Task: estimate the DFT-HSE06 result for PbHfF8 [Amm2].
Answer: calculated bandgap 3.66 eV

Q: What does r2SCAN+rVV10 give for CsPt2Pb [P63/mmc]?
A: The formation energy is -0.13 eV/atom.

Q: What does DFT-PBE give for LiCa [Pm-3m]?
A: The volumetric mass density is 1.24 g/cc, the ΔE vs. competing phases is 25 meV per atom, the cohesive energy per atom is 1.75 eV/atom and the electronic DOS g(EF) is 0.92 per eV per atom.

Task: estimate the DFT-PBE result for the (10-11) face of NiAs-type IrSb.
Answer: vacuum work function 4.42 eV

Q: What does VASP (PBE) give for Si(111) with 1/3 ML each of H, OH and SH under −2% strain?
A: The E_graft is -0.316 eV per site, the surface ionization potential is 4.67 eV and the electron affinity energy is 4.31 eV.

Q: What does DFT-r2SCAN give for the (10-11) face of WCrB6 [R3m]?
A: The surface formation energy is 2.77 J m-2.

Q: What does DFT-PBE give for K2Zr3Se6 [C2/m]?
A: The formation energy is -1.41 eV/atom.

Q: What does r2SCAN+rVV10 give for ThRh [Cmcm]?
A: The volumetric mass density is 12.16 g/cc, the ΔE vs. competing phases is -149 meV per atom, the cohesive energy per atom is 7.10 eV/atom and the electronic DOS g(EF) is 0.57 per eV per atom.